First-principles data

crystal	space group	case	theory	remark	result
ZnSe	F-43m	antiphase boundary on (110), after sliding sideways from the ideal structure, with 10×10²⁰ free electrons per cm³	LDA on r2SCAN geometries	not checked against measurements	fault energy per unit area 824 mJ/m²
silicon carbide	P6_3mc	double Shockley stacking fault (6,2) on (0001), p-type 4H, Zhdanov symbol counted toward the Si-face, p = 10×10²⁰ cm⁻³ free carriers	HSE06 on r2SCAN geometries	not checked against measurements	fault energy per unit area 16.8 mJ/m²
(0001) intrinsic I2 fault in a disordered hcp Ru0.667Ir0.333 solid solution	-	before any segregation	r2SCAN	this method missed its lab check	stacking fault energy 412 mJ/m²
Pd	Fm-3m	intrinsic stacking fault on (111), under 3% tensile strain along the plane's normal, counting the work against that constant stress	RPBE on r2SCAN geometries	not checked against measurements	fault energy per unit area 94.8 mJ/m²
gallium antimonide	F-43m	coherent twin boundary on (111), rotational twin, n-type, carrier concentration 10×10^20 cm^-3	HSE06 on r2SCAN geometries	not checked against measurements; the cell has little or no gap	fault energy per unit area 13.3 mJ/m²
intrinsic-type stacking fault lying on (111) in substitutionally disordered ZB-GaAs0.75P0.25	-	before any segregation	HSE06 on r2SCAN geometries	the same calculation in r2SCAN missed its lab check	stacking fault energy 41.6 mJ/m²
InN	P63mc	inversion domain boundary of the type IDB* on (10-10), under 2% tensile biaxial strain in the plane	r2SCAN	not checked against measurements	fault energy per unit area 155 mJ/m²
zinc oxide	P6_3mc	I3 (T2) stacking fault on (0001)	PBEsol on r2SCAN geometries	not checked against measurements	fault energy per unit area 53.3 mJ/m²
boron phosphide	F-43m	twin lamella three spacings thick on (111), both interfaces combined	PBEsol on r2SCAN geometries	not checked against measurements	fault energy per unit area -0.5 mJ/m²
ZnTe	F-43m	antiphase boundary on (110), after sliding sideways from the ideal structure, under 3% compressive strain along the plane's normal, counting the work against that constant stress	LDA on r2SCAN geometries	not checked against measurements	fault energy per unit area 1149 mJ/m²
hafnium	P6_3/mmc	I2 stacking fault on (0001), ε∥ = +2% (biaxial, in-plane, tension positive)	RPBE on r2SCAN geometries	not checked against measurements	fault energy per unit area 315 mJ/m²
boron nitride	F-43m	intrinsic stacking fault on (111), ε∥ = +2% (biaxial, in-plane, tension positive)	r2SCAN	not checked against measurements	fault energy per unit area 261 mJ/m²